{"formula": "near-interfacial oxygen vacancy in the HfO2/Si(001) system", "case": "1.1 Å into the amorphous HfO2 from interface 1, the upper (001) face of Si against HfO2, total charge 0, reaction: the O vacancy + H2 → 2 H on its cations", "xc": "r2SCAN+rVV10", "remark": "one path at one site in one model; the bonds that change differ from those named; more than one step, with one saddle converged; the reactants have a lower arrangement; not checked against measurements", "activation energy of the forward reaction [eV]": 0.55}
{"formula": "a Si dangling bond (backed by two Si and one O) near the interface of HfSiO4 on Si(001)", "case": "0.7 Å into the Si from interface 1, the upper (001) face of Si against HfSiO4, total charge 0, reaction: Si• + H2O → Si-OH + H", "xc": "DFT (r2SCAN)", "remark": "one path at one site in one model; the start was held apart, and is no minimum; the released atom ends up bonded, not free; more than one step, with one saddle converged; the path dips below its start; not checked against measurements", "activation energy of the forward reaction [eV]": 0.22}
{"formula": "Si DB backed by three C atoms near the 4H-SiC(0001)/Al2O3 interface", "case": "0.9 Å into the 4H-SiC from interface 1, the Si face, (0001), of 4H-SiC against Al2O3, total charge -1, reaction: among the atoms of Si-H + H in a bond of the channel, a step that breaks C-H, Si-H, O-Al and Al-O and forms Si-C, Si-H, O-Al, Al-O, Al-H, Al-O, O-Al and Al-H", "xc": "DFT (r2SCAN)", "remark": "one path at one site in one model; a more direct path may be much lower; more than one step, with one saddle converged; not checked against measurements", "activation energy of the forward reaction [eV]": 0.86, "reverse barrier [eV]": 3.37}
{"formula": "intact Si-O bond near the interface of m-HfO2(001) on amorphous SiO2", "case": "0.6 Å into the amorphous SiO2 from interface 1, total charge 0, reaction: Si-O + HF → Si-F + H-O", "xc": "hybrid DFT (HSE06)", "remark": "one path at one site in one model; the bonds that change differ from those named; an end point may not be fully relaxed; not checked against measurements", "activation energy of the forward reaction [eV]": 1.80, "reverse barrier [eV]": 1.07, "energy of the final state relative to the initial state [eV]": 0.72}
{"formula": "SiO2 on Si0.75Ge0.25(110) strained to the silicon lattice", "case": "Si dangling bond (backed by three Si, a centre of the Pb family) near the interface, 0.9 Å into the Si0.75Ge0.25 from interface 1, total charge 0, reaction: Si-H + H′2 → Si-H′ + HH′", "xc": "RPBE", "remark": "one path at one site in one model; the same calculation in HSE06 missed its lab check", "activation energy of the forward reaction [eV]": 2.54, "reverse barrier [eV]": 2.49, "energy of the final state relative to the initial state [eV]": 0.04}
{"formula": "three-coordinated Si defect (2 × Si, 1 × O neighbors) near the interface of Si(001) with Al2O3", "case": "0.6 Å into the Si from interface 2, the lower (001) face of Si against Al2O3, total charge 0, reaction: Si• + HF → Si-F + H", "xc": "RPBE", "remark": "one path at one site in one model; the released atom ends up bonded, not free; an end point may not be fully relaxed; more than one step, with one saddle converged; the path dips below its start; not checked against measurements", "activation energy of the forward reaction [eV]": 0.96}
{"formula": "regular O atom near the interface of amorphous SiO2 on rutile SnO2(101)", "case": "5.8 Å into the amorphous SiO2 from interface 1, total charge +1, reaction: O-H → H on another O, sought towards the channel's middle", "xc": "DFT (r2SCAN)", "remark": "one path at one site in one model; not checked against measurements", "activation energy of the forward reaction [eV]": 0.55, "reverse barrier [eV]": 1.05, "energy of the final state relative to the initial state [eV]": -0.50}
{"formula": "O vacancy near the SiO2/Al0.25Ga0.75N interface, polar faces of Al0.25Ga0.75N", "case": "5.9 Å into the amorphous SiO2 from interface 1, the metal face, (0001), of Al0.25Ga0.75N against SiO2, total charge 0, reaction: among the atoms of Si-Si + H2, a step that breaks H-H and forms Si-H and Si-H", "xc": "HISS", "remark": "one path at one site in one model; a more direct path may be much lower; may include a change elsewhere in the stack; the reactants have a lower arrangement; not checked against measurements", "activation energy of the forward reaction [eV]": 1.59}
{"formula": "a Ge dangling bond (backed by two Ge and one O) near the interface of GeO2 on Ge(001)", "case": "0.9 Å into the Ge from interface 1, total charge 0, reaction: Ge-F + H2O → Ge-OH + HF", "xc": "r2SCAN+rVV10", "remark": "one path at one site in one model; not checked against measurements", "activation energy of the forward reaction [eV]": 0.80, "reverse barrier [eV]": 0.73, "energy of the final state relative to the initial state [eV]": 0.06}
{"formula": "a regular Si-N bond near the interface of nitrided SiO2 on Si(110)", "case": "0.2 Å into the amorphous SiO2 from interface 1, total charge 0, reaction: Si-N + H2 → Si-H + H-N", "xc": "hybrid DFT (HSE06)", "remark": "one path at one site in one model; may include a change elsewhere in the stack; not checked against measurements", "activation energy of the forward reaction [eV]": 1.07, "reverse barrier [eV]": 1.89, "energy of the final state relative to the initial state [eV]": -0.81}
{"formula": "N dangling bond (backed by two Ga and one Al) near the interface of Si3N4 on the polar faces of Al0.25Ga0.75N", "case": "0.8 Å into the Al0.25Ga0.75N from interface 2, the N face, (000-1), of Al0.25Ga0.75N against Si3N4, total charge 0, reaction: N-H + H′2 → N-H′ + HH′", "xc": "r2SCAN+rVV10", "remark": "one path at one site in one model; more than one step, with one saddle converged; not checked against measurements", "activation energy of the forward reaction [eV]": 1.75, "reverse barrier [eV]": 1.75}
{"formula": "Si dangling bond (back-bonded to two Ge and one Si) near the HfO2/SiO2/Si0.75Ge0.25(001) interface with Si0.75Ge0.25 strained to Si", "case": "0.6 Å into the Si0.75Ge0.25 from interface 4, the lower (001) face of Si0.75Ge0.25 against SiO2, total charge 0, reaction: Si-H + H2O → Si-OH + H2", "xc": "hybrid DFT (HSE06)", "remark": "one path at one site in one model; not checked against measurements", "activation energy of the forward reaction [eV]": 1.67, "reverse barrier [eV]": 1.73, "energy of the final state relative to the initial state [eV]": -0.06}
{"formula": "Ge dangling bond backed by two Si and one Ge near the interface of SiO2 on relaxed Si0.5Ge0.5(001)", "case": "0.5 Å into the Si0.5Ge0.5 from interface 2, total charge 0, reaction: Ge-H + H2O → Ge-OH + H2", "xc": "DFT (r2SCAN)", "remark": "one path at one site in one model; not checked against measurements", "activation energy of the forward reaction [eV]": 2.18}
{"formula": "an O vacancy near the interface of SiO2 on the polar faces of 4H-SiC", "case": "3.1 Å into the amorphous SiO2 from interface 1, the Si face, (0001), of 4H-SiC against SiO2, total charge 0, reaction: Si-Si + a free H atom → Si• + H-Si, or a bridge of H", "xc": "LC-ωPBE", "remark": "one path at one site in one model; the reactants have a lower arrangement; not checked against measurements", "activation energy of the forward reaction [eV]": 1.13, "energy of the final state relative to the initial state [eV]": -1.22}
{"formula": "intact Si–O bond near the amorphous La2O3/amorphous SiO2 interface", "case": "2.7 Å into the amorphous SiO2 from interface 1, total charge 0, reaction: Si-O + NH3 → Si-NH2 + H-O", "xc": "r2SCAN+rVV10", "remark": "one path at one site in one model; not checked against measurements", "activation energy of the forward reaction [eV]": 2.67, "reverse barrier [eV]": 2.57, "energy of the final state relative to the initial state [eV]": 0.09}
{"formula": "an O vacancy near the interface of Al2SiO5 on GaN(0001)", "case": "0.8 Å into the amorphous Al2SiO5 from interface 1, the Ga face, (0001), of GaN against Al2SiO5, total charge +2, reaction: H in the O vacancy + H on a nearby anion → the vacancy + H2", "xc": "HISS", "remark": "one path at one site in one model; the reactants have a lower arrangement; not checked against measurements", "activation energy of the forward reaction [eV]": 1.58, "energy of the final state relative to the initial state [eV]": 0.99}